{"formula": "ordered Ge0.5Si0.5O2", "sg": "Cmmm", "case": "nitrogen incorporated on the oxygen sublattice (next to 1 Ge and 2 Si), on 1 of 16 sublattice sites", "xc": "optB86b-vdW", "remark": "doubtful", "M_tot per cell [Bohr magnetons]": 1, "maximum site-projected spin moment [Bohr magnetons]": 0.555}
{"formula": "KAlF4", "sg": "P4/mbm", "case": "neutral F interstitial, 24-atom cell", "xc": "PBE+D3", "M_tot per cell [Bohr magnetons]": 1, "maximum site-projected spin moment [Bohr magnetons]": 0.544}
{"formula": "wurtzite lithium iodide", "case": "neutral native lithium interstitial, biaxially strained by -1.2% in the (0001) plane, cell of 36 atoms", "xc": "r2SCAN+D3(BJ)", "M_tot per cell [Bohr magnetons]": 1, "maximum site-projected spin moment [Bohr magnetons]": 0.071}
{"formula": "Li2TiMoO6", "sg": "R3", "case": "Zn substituting for Li (6-fold site), 25% Zn", "xc": "TASK", "remark": "doubtful", "M_tot per cell [Bohr magnetons]": 1, "maximum site-projected spin moment [Bohr magnetons]": 0.689}
{"formula": "α-iron", "case": "substitutional lithium impurity, 12.5% Li substitution", "xc": "DFT (PBEsol)", "M_tot per cell [Bohr magnetons]": 15.44, "maximum site-projected spin moment [Bohr magnetons]": 2.377}
{"formula": "ordered Hf0.25Zr0.5Ti0.25O2", "sg": "I-4", "case": "neutral zirconium vacancy (4-fold site), supercell of 24 atoms", "xc": "mBJ", "M_tot per cell [Bohr magnetons]": 4, "maximum site-projected spin moment [Bohr magnetons]": 0.752}
{"formula": "cubic barium zirconate", "sg": "Pm-3m", "case": "vanadium incorporated on the zirconium sublattice, on 1 of 8 sublattice sites", "xc": "PBE+U", "M_tot per cell [Bohr magnetons]": 1, "maximum site-projected spin moment [Bohr magnetons]": 1.116}
{"formula": "ordered Mg0.5Zn0.5WO4", "sg": "P2", "case": "neutral oxygen vacancy (site 3 of 4), supercell of 24 atoms", "xc": "DFT (PBE)", "M_tot per cell [Bohr magnetons]": 0.000, "maximum site-projected spin moment [Bohr magnetons]": 0.123}